* LuBiO₄ (space group I4₁/a): CHGNet 0.3.0 (machine-learned potential) volume 13 Å³ per atom
* Zr₂Ti₄VN₇ (space group Imm2): r2SCAN energy of formation -1.8 eV per atom
* Ca2SnS4 (space group Pbam), (100) surface, 7.0 Å film: r2SCAN ionization potential 5.5 eV
* Mg₃Al (space group Fmmm): PBEsol (remark: doubtful: it relaxed to a cell whose proportions differ from the given one's by over 8%) density of states within about 0.4 eV of the Fermi level 0.404 states/eV per atom
* Li₂NiCu₉ (space group P3̄m1): PBEsol transverse speed of sound in a polycrystal 2.373 km/s, elastic Debye temperature 354.5 K
* MnCuGa (space group P6̄2m): PBEsol+DMFT largest lasting moment of a d shell in the paramagnet 3.119 μB, largest instantaneous moment of a d shell 3.359 μB
* Pt₂Au₂Cu₃ (010) (space group P1̄), thickness t = 10.7 Å: HSE06 density of states within about 0.2 eV of the Fermi level 0.285 states/eV per atom
* LiLaSn₂ (space group Cmcm), lanthanum-site lutetium, 12.5% Lu-doped: r2SCAN density of states within about 0.4 eV of the Fermi level 0.281 states/eV per atom